First-principles data

DFT (r2SCAN) predicts that BaSr(SO3)2 [C2/c] has a mean Bader charge (Ba) of 1.70 e, a mean Bader charge (Sr) of 1.69 e, a mean Bader charge (S) of 2.58 e and a mean Bader charge (O) of -1.42 e.

r2SCAN+rVV10 gives Rb8AuI4Br3 [R-3m] an electrons per atom (filled shells, Rb 4p) of 6.0, a band centre from the valence band top (filled shells, Rb 4p) of -9.66 eV, an electrons per atom (filled shells, Au 5d) of 10, a band centre from the valence band top (filled shells, Au 5d) of -0.95 eV, an electrons per atom (filled shells, I 5p) of 5.7 and a band centre from the valence band top (filled shells, I 5p) of -0.72 eV.

DFT (r2SCAN) predicts that UCo4B4 [P4_2/nmc] has a magnetic moment of 0.17 μB per atom.

DFT (r2SCAN) predicts that recoil-free γ-ray resonance absorption by antimony-121 in YTaIr2Sb2 [Pmn2_1] has a mean isomer shift against InSb of 2.40 mm/s.

DFT (r2SCAN) predicts that Ti4GaP [P4/mcc] has an elastic constant (C11) of 243 GPa, an elastic constant (C12) of 97.7 GPa, an elastic constant (C13) of 84.0 GPa, an elastic constant (C33) of 266 GPa, an elastic constant (C44) of 123 GPa and an elastic constant (C66) of 96.7 GPa.

DFT (r2SCAN) predicts that Ba3CuGa4 [Pmmn] has a mean Bader basin volume (Ba) of 30.7 Å³, a mean Bader basin volume (Cu) of 19.6 Å³ and a mean Bader basin volume (Ga) of 30.2 Å³.

DFT (r2SCAN) predicts that Rh2SiAs [Pmc2_1] has a nearest neighbours (Rh–Si) of 2.38 Å and a nearest neighbours (Rh–As) of 2.44 Å.

DFT (r2SCAN) gives Mg2VO3(PO4) [Cm] a mean Bader basin volume (Mg) of 5.0 Å³, a mean Bader basin volume (V) of 6.9 Å³, a mean Bader basin volume (P) of 2.7 Å³ and a mean Bader basin volume (O) of 15.0 Å³.

r2SCAN+rVV10 predicts that Rb2ZnU3S8 [R3m] has a magnetisation of 0.16 T.

DFT (r2SCAN) predicts that SrAcB12 [Fm-3m] has a permittivity at 633 nm (ε1) of 3.9 and a permittivity at 633 nm (ε2) of 0.68.

DFT (r2SCAN) predicts that Ta2Ru5ZnB2 [P4/mbm] has an absorption of a small sphere in water (400 to 700 nm) of 8.0 μm²/μm³ and an absorption of a small sphere in water (700 to 1350 nm) of 4.0 μm²/μm³.

DFT (r2SCAN) predicts that La5Ag4Zn [P4/mmm] has an absorption of a small sphere in water (400 to 700 nm) of 26 μm²/μm³ and an absorption of a small sphere in water (700 to 1350 nm) of 6.8 μm²/μm³.

r2SCAN+U gives Li2MnRuO6 [C2] an electron effective mass of 4.10 electron masses.

r2SCAN+rVV10 predicts that TiF4 [C2/c] has an electron effective mass of 10.00 electron masses.

DFT (r2SCAN) predicts that BaGaSn2 [P21/m] has a plasma frequency of 3.87 eV, a rms Fermi velocity of 8.30 ×10⁵ m/s, a resistivity times mean free path of 32.2 ×10⁻¹⁶ Ω m², a lowest plasma frequency of 1.11 eV, a highest plasma frequency of 5.46 eV and a resistivity times mean free path along best axis of 17.8 ×10⁻¹⁶ Ω m².

DFT (r2SCAN) gives Rb3CmF8 [I4/mmm] a sizes of spin moments (with spin-orbit coupling, Cm) of 4.75 μB and a net spin moment (with spin-orbit coupling) of 4.82 μB per formula unit.

DFT (r2SCAN) predicts that Pd6AuSn [P4/mmm] has an electrons per atom (filled shells, Sn 5p) of 2.4 and a band centre from the Fermi level (filled shells, Sn 5p) of -4.24 eV.

DFT (r2SCAN) predicts that Sc2AgSn [P4/mmm] has a magnetic moment of 0.00 μB per atom.

DFT (r2SCAN) gives ZrCuGe2 [P4/nmm] an interband ε2 (3 eV) of 17 and an interband ε2 (5 eV) of 11.

DFT (r2SCAN) predicts that Sc3Pt2AuIn3 [P-62m] has an electrons per atom (filled shells, In 5s) of 1.2, a band centre from the Fermi level (filled shells, In 5s) of -6.12 eV, an electrons per atom (filled shells, In 5p) of 2.5 and a band centre from the Fermi level (filled shells, In 5p) of -2.94 eV.

r2SCAN+rVV10 predicts that silicon ditelluride (SiTe2) [P2_1/c] has a bulk over shear modulus of 1.87, a longitudinal sound speed of 2.29 km/s, a transverse sound speed of 1.28 km/s, a mean sound speed of 1.42 km/s, a Debye temperature of 131 K and a minimum lattice thermal conductivity of 0.26 W/(m K).

r2SCAN+rVV10 gives CsNaPtCl6 [P312] a nearest neighbours (Pt–Cl) of 2.33 Å, a nearest neighbours (Na–Cl) of 2.74 Å and a nearest neighbours (Cs–Cl) of 3.41 Å.

DFT (r2SCAN) predicts that GdZnGa [P6_3/mmc] has a site moments (Gd) of 7.20 μB and a site moments (Ga) of -0.03 μB.

r2SCAN+rVV10 gives K2Sn3Br8 [C2/m] a formation energy of -1.15 eV per atom.